DFT results

Calculations on the (100) surface of Y$_2$HfGa$_2$ in P4/mbm (thickness t = 14.5 Å) with PET-OMAD-S (machine-learned potential) yield a surface formation energy of 1.47 J/m2.

With LDA, we obtain for the (101) surface of Ti$_4$MoIr$_5$ in P4/mmm (thickness t = 8.5 Å) an average DOS within approximately ±0.2 eV of the Fermi level of 0.958 states/eV per atom.